amorphous indium zinc oxide with an atomic In:Zn ratio of 1:5, O vacancy holding one H (charge 0; as H on metal; the missing O was bonded to 2 In and 1 Zn; nearest metals In at 2.3 Å, Zn at 2.5 Å, Zn at 2.6 Å, In at 2.7 Å and In at 2.8 Å) by DFT-HSE06 (remark: not checked against measurements; a learned potential made the glass; the structure isn't a minimum in HSE06) => energy measured from the midpoint of the two neighbouring charge states' energies (never thermodynamically stable if positive) 1.48 eV
orthorhombic Al3La2Ge4 (Cmce, no. 64), relaxed using the r2SCAN functional, a the shortest axis and b the longest by DFT-r2SCAN => G/A (ballistic) across (111) 0.315 ×10¹⁵ S/m²
In-Ga-Zn oxide (amorphous, 1:1:4 metal atomic ratio), O atom (bonded to 1 In, 1 Ga and 1 Zn at 1.83 to 2.14 Å), non-defective cell, melt-quench realization 3 by LAK on r2SCAN geometries (remark: such values missed their lab check; a learned potential made the glass) => C_Q(¹⁷O) 4.77 MHz
(2,4-dimethylpentadienyl)(ethylcyclopentadienyl)ruthenium adsorbed on Si(100)-(2×1), with one Cl on each dimer atom, not dissociated, surface concentration 0.85E14 cm-2 by r2SCAN+rVV10 (remark: the gap nearly closes, so it's sensitive to the cell and method) => closest nonbonded contact between adsorbate Ru and surface Cl 3.76 Å, largest change in ruthenium-carbon bond length on adsorption -0.045 Å, largest change in C-C bond length on adsorption -0.015 Å
tetragonal ZrO2 (P42/nmc, no. 137), Cu-for-Zr substitution (Cu_Zr), each chemical potential set to the energy per atom of the pure element by r2SCAN with HSE06 band edges (remark: not checked against measurements) => formation energy ΔEf with the Fermi level at the center of the bandgap 9.62 eV, ground-state defect charge for EF − EV = Eg/2 -2 e
the gas-phase dissociation GeH3(SMe)⁻ → GeH2(SMe)⁻ + H by ωB97M-V//ωB97X-D3(BJ) (remark: not checked against measurements; the ion is at best metastable) => ΔE of dissociation at 0 K 1.11 eV
TiN(111) capped by 1 ML O in the next-layer N positions, with one in three O bearing H, MoO2Br2 adsorbed, slab cell with a surface area of 0.93 nm² by transition-state theory on rev-vdW-DF2//r2SCAN+rVV10 (remark: not checked against measurements; crowded by its periodic images; the adsorbed molecule is an ion) => activation energy for molecular desorption from the Arrhenius equation at 250 °C 0.98 eV, lg(k_des/s⁻¹), molecular desorption, T = 150 °C 5.9, lg(k_des/s⁻¹), molecular desorption, T = 250 °C 8.2, lg(k_des/s⁻¹), molecular desorption, T = 350 °C 9.7, lg(k_des/s⁻¹), molecular desorption, T = 450 °C 10.7
wurtzite ZnO with Ca on 8.33% of the cation sites, (0001) film at +3% biaxial strain, one quasi-random Zn44Ca4O48 cell, single domain by DFT (LDA) (remark: not checked against measurements) => stress-form piezoelectric constant (e33) 2.00 C/m², stress-form piezoelectric constant (e31) -0.44 C/m², stress-form piezoelectric constant (e15) -0.38 C/m², effective piezoelectric stress coefficient e31,f of a clamped film -1.87 C/m²
gaseous SbFCl2⁺, doublet, cation of: dichlorofluoroantimony by ωB97X-D3(BJ) => mode 1 harmonic frequency (6 modes sorted low to high) 109 cm⁻¹, mode 2 harmonic frequency (6 modes sorted low to high) 161 cm⁻¹, mode 3 harmonic frequency (6 modes sorted low to high) 162 cm⁻¹, mode 4 harmonic frequency (6 modes sorted low to high) 412 cm⁻¹, mode 5 harmonic frequency (6 modes sorted low to high) 436 cm⁻¹, mode 6 harmonic frequency (6 modes sorted low to high) 710 cm⁻¹
amorphous indium gallium oxide with an atomic In:Ga ratio of 1:1, O atom (bonded to 3 In and 1 Ga at 2.12 to 2.22 Å), non-defective cell, melt-quench realization 2 by LAK on r2SCAN geometries (remark: such values missed their lab check; a learned potential made the glass) => C_Q(¹⁷O) 2.84 MHz
indium-doped HfO2 in the polar Pca2_1 phase, In on 12.5% of cation sites with compensating V_O on 3.12% of O sites, zero stress, one Hf28In4O62 special quasirandom structure (SQS) by r2SCAN+rVV10 => ⟨Z*⟩ of In 3.55 e, ⟨Z*⟩ of Hf 5.13 e, ⟨Z*⟩ of O -2.55 e
In-Ga-Zn oxide (amorphous, 5:1:3 metal atomic ratio), O atom (bonded to 2 In and 1 Ga; 3.61 Å from the defect) at an O vacancy holding one H (charge -1; as H on metal; the missing O was bonded to 1 Ga and 2 Zn; nearest metals Zn at 2.0 Å, Zn at 2.0 Å, Ga at 2.1 Å, In at 2.6 Å and Ga at 3.3 Å) by DFT-r2SCAN (remark: not checked against measurements; a learned potential made the glass; metals trap two of the electrons, and in HSE06 such forms are almost never as stable as charge +1; without the cell's charged background, about 0.2 eV higher per unit of positive charge; with the core hole its sign may differ) => O 1s XPS binding energy shift (initial-state approximation) referenced to the mean of all O sites in the defect-free film -0.28 eV, O 1s binding energy shift in the initial-state approximation, relative to the same atom without the defect -0.04 eV
a-In-Sb-O with an In:Sb atomic ratio of 5:1 by DFT-HSE06 (remark: a learned potential made the glass; not checked against measurements) => In weight in the highest occupied state 5 %, Sb weight in the highest occupied state 0 %, O weight in the highest occupied state 95 %
NH3 adsorption on GaN(0001) covered by OH on 0.75 and H2O on 0.25 of the top Ga atoms, not dissociated, surface concentration 0.95E14 cm-2 by r2SCAN+rVV10 (remark: the slab has an unscreened polarization field; the surface is metastable, as it has a lower form; at best metastable, as a reacted form is lower in r2SCAN+rVV10) => net Bader charge of the adsorbate 0.06 e, E_vac(after adsorption) − E_vac(before adsorption) -0.25 eV
Hf(OMe)4 adsorbed on bare Co(0001), not dissociated, surface concentration 0.68E14 cm-2 by r2SCAN+rVV10 => substrate deformation energy E_def,sub 0.55 eV, adsorbate preparation energy 1.85 eV, interaction term of the adsorption energy, with adsorbate and surface in their deformed geometries -4.53 eV, dispersion component of the adsorption energy from the nonlocal correlation functional -0.90 eV
reactant complex of the gas-phase oxidative addition Rh(acac)(CO) + HI → RhH(acac)I(CO), singlet; acac: acetylacetonate by ωB97M-V//ωB97X-D3(BJ) (remark: not checked against measurements) => enthalpy relative to the separated reactants at 298 K -88.5 kJ/mol